Task: estimate the r²SCAN result for CrB-type vanadium monoboride.
Answer: formation enthalpy -0.92 eV atom⁻¹
Experiment gives VB (Cmcm) a formation enthalpy of -138.49 kJ/mol (298 K).

Q: What does rVV10 give for a sheet of Nb2Sn3S6Se4 in Cm (2 layers) (remark: doubtful: the gap is so narrow that the bands may be inverted)?
A: The mh* (harmonic average over directions) is 0.394 m_e.

Q: What does PBEsol give for a neutral Ir monovacancy (V_Ir) (12-fold site) in Y2HfIr3 in P4/mmm (supercell size: 24 atoms)?
A: The density of states within about 0.4 eV of the Fermi energy is 0.582 states/eV per atom.

Q: What does PET-OMat-S (machine-learned potential) give for substitutional S on the Se site (S_Se) (site 2 of 2) in MoSeTe in Imm2 (on 1 of 8 sublattice sites) (remark: doubtful: it includes the strain energy of another functional's geometry)?
A: The energy of substitution is -0.30 eV.

Q: What does r²SCAN give for substitutional Hf on the Zr site (Hf_Zr) (13-fold site) in Zr4MoIn3 in P4/mmm (on 1 of 16 sublattice sites)?
A: The unit-cell edge length a is 3.371 Å, the c-axis length is 15.06 Å, the average of the 13 shortest interatomic distances from the doping site is 3.090 Å and the ΔV/V (per-atom volumes) is -0.139 %.

Q: What does PBEsol give for a (100)-oriented CoNiInSb surface in P21 (film 14.6 angstroms in thickness)?
A: The density of states within about 0.2 eV of the Fermi energy is 0.687 states/eV per atom.

Q: What does PBEsol+DMFT give for substitutional Bi on the Te site (Bi_Te) (6-fold site) in BaCaMnTe3 in Cmcm (on 1 of 18 sublattice sites) (remark: not the ground state)?
A: The largest paramagnetic-state d-shell local moment at long times is 4.782 μ_B and the largest instantaneous d-electron local moment is 4.806 μ_B.

Q: What does MACE-MPA-0+D3(BJ) (machine-learned potential) give for Li4HfTi3Rh4Pb4 in P-43m?
A: The K0 is 146 GPa.